a near-interface trivalent carbon defect (C in place of a top-layer Si, bound to three C) in model 4 of the polar-face SiO$_2$/4H-SiC stack (0.9 Å into the 4H-SiC from interface 1, the Si face, (0001), of 4H-SiC against SiO2, total charge 0, reaction: among the atoms of C• + NH3, a step that breaks Si-N and forms C-N) was studied in r²SCAN (remark: one path at one site in one model; not checked against measurements), where its relative energy of the initial state (zero: separated neutral dangling bond and NH$_3$ gas molecule) equals 0.25 eV.
near-interface trivalent silicon (two Si back bonds, one O back bond), SiO$_2$ on Si(001) (1.2 Å into the Si from interface 1, total charge 0, reaction: Si• + NH3 → Si-NH2 + H) was studied in RPBE (remark: one path at one site in one model; the released atom ends up bonded, not free; an end point may not be fully relaxed; not checked against measurements), where its relative energy of the initial state (zero: separated neutral dangling bond and NH$_3$ gas molecule) equals 0.63 eV.